DFT results

Ti15VO24 (space group P1); r2SCAN+U; gap slope with pressure -15.0 meV/GPa; calculated gap slope with log volume 2.90 eV; log moment slope with log volume 0.68; hydrostatic bulk modulus 194 GPa
FePd2 (space group I4/mmm); r2SCAN meta-GGA; volume 14.3 Å³ per atom
CsTl2Bi (space group Pmmn); r2SCAN+rVV10; plasma frequency 1.00 eV; rms Fermi velocity 4.77 ×10⁵ m/s; resistivity times mean free path 247 ×10⁻¹⁶ Ω m²; lowest plasma frequency 0.59 eV; highest plasma frequency 1.22 eV; resistivity times mean free path along best axis 190 ×10⁻¹⁶ Ω m²
Li3Pt2Ge2 (space group R-3m); r2SCAN meta-GGA; states at the Fermi level per eV per atom of its element (Pt 5d) 0.30; states at the Fermi level per eV per atom of its element (Ge 4s) 0.066; states at the Fermi level per eV per atom of its element (Ge 4p) 0.51
CsNaPH (space group P3m1); r2SCAN+rVV10; formation energy -0.45 eV per atom
Fr2GdF6 (space group P-62m); r2SCAN meta-GGA; interband ε2 (3 eV) 0.00; interband ε2 (5 eV) 0.00
WCoPt2 (space group I4/mmm); r2SCAN meta-GGA; nearest neighbours (Pt–Pt) 2.69 Å; nearest neighbours (W–Co) 2.69 Å
Cs2CaP4O12 (space group I-4); r2SCAN shifted to the HSE06 gap; refractive index at 589 nm (across c) 1.58; refractive index at 589 nm (along c) 1.60
Rb4BeSb2 (space group R-3m); r2SCAN+rVV10; distance to the next valence band 0.00 eV
BiFe(BO3)2 (space group R-3); r2SCAN+U; quadrupole coupling size (O) 4.12 MHz; highest NQR line (O) 1.20 MHz
Re2SCl8 (space group C2/m); r2SCAN+rVV10; nearest neighbours (Re–S) 2.09 Å; nearest neighbours (Re–Cl) 2.25 Å
Rb2TlFeF6 (space group P2_1/c); HSE06 hybrid DFT; calculated band gap 4.03 eV